With DFT-HSE06, we obtain for near-interface C_O plus F in an a-HfO2/a-In2O3 stack (2.3 Å into the a-In2O3 from interface 1) (remark: one site in one model; includes a wider rearrangement of the stack; a lower state of another sort isn't counted; an unsure charge correction; not checked against measurements) a F dissociation energy to interstitial F 5.8 Å into a-In2O3, E_F at the VBM of a-In2O3 of 0.61 eV, a fluorine binding energy with respect to interstitial F 5.8 Å into amorphous In2O3 (positive = bound), Fermi level in the middle of the amorphous In2O3 band gap of 0.61 eV and a binding energy of F relative to interstitial F at 5.8 Å into the amorphous In2O3, positive for bound, E_F at the a-In2O3 CBM of 0.61 eV.